Calculated properties

According to DFT-LDA, δ′-dititanium nitride (110) (I4_1/amd) (t_film = 7.3 Å) has a DOS within ~0.2 eV of EF of 0.905 states/eV per atom.
At the DFT (PBE) level, the (110) surface of NaCr2S4 (P2/m) (14.9 Å film) shows a DOS within ~0.2 eV of EF of 0.457 states/eV per atom, a spin polarization near the Fermi level of 99.99 % and a maximum atom-resolved spin moment of 2.566 μ_B.
At the DFT (PBEsol) level, ZrTi2 (P-6m2) shows a DOS within ~0.2 eV of EF of 1.153 states/eV per atom and an average band velocity magnitude at EF of 2.407 10⁵ m/s.
According to DFT (PBE), PdNi (10-11) (R-3m) (t_film = 4.6 Å) has a DOS within ~0.2 eV of EF of 1.804 states/eV per atom, a spin polarization near the Fermi level of -66.31 % and a maximum atom-resolved spin moment of 0.882 μ_B.
At the DFT (PBEsol) level, a (110)-oriented film of ruthenium aluminide (thickness: approx. 12 Å) shows a DOS within ~0.2 eV of EF of 0.885 states/eV per atom.
At the DFT-LDA level, hcp metallic lead (0001) (t_film = 11.7 Å) shows a DOS within ~0.2 eV of EF of 0.504 states/eV per atom.
At the DFT (PBEsol) level, rock-salt cadmium(II) oxide (110) (t_film = 8.3 Å) (remark: doubtful) shows a DOS within ~0.2 eV of EF of 0.161 states/eV per atom.
At the DFT-LDA level, the (100) surface of PtCuAl4 (I422) (12.1 Å film) shows a DOS within ~0.2 eV of EF of 0.401 states/eV per atom.
At the r2SCAN meta-GGA level, CsCl-type PdCu (110) (t_film = 10.7 Å) (remark: doubtful) shows a DOS within ~0.2 eV of EF of 0.648 states/eV per atom.
According to DFT (PBEsol), Nb2Mo3 (100) (C2/m) (t_film = 19.4 Å) has a DOS within ~0.2 eV of EF of 0.630 states/eV per atom.
According to DFT (PBE), PtSi4 (P4/nbm) (remark: doubtful) has a DOS within ~0.2 eV of EF of 0.291 states/eV per atom.
At the DFT-LDA level, a (0001)-oriented film of Li5In4 (film thickness ~9 Å, {111}-oriented with respect to the parent cubic axes) shows a DOS within ~0.2 eV of EF of 0.280 states/eV per atom.
At the MS2 level, niobium diarsenide (C2/m) shows a DOS within ~0.2 eV of EF of 0.085 states/eV per atom.
According to r2SCAN meta-GGA, ZrTa4C5 (100) (C2/m) (t_film = 4.6 Å) has a DOS within ~0.2 eV of EF of 0.504 states/eV per atom.
According to r2SCAN meta-GGA, zinc-blende gadolinium monoxide (110) (t_film = 5.7 Å) (remark: not the ground state; doubtful) has a DOS within ~0.2 eV of EF of 0.392 states/eV per atom and a spin polarization near the Fermi level of 93.98 %.
At the DFT (PBE) level, tellurium (001) (Pm-3m) (t_film = 12.8 Å) shows a DOS within ~0.2 eV of EF of 0.566 states/eV per atom.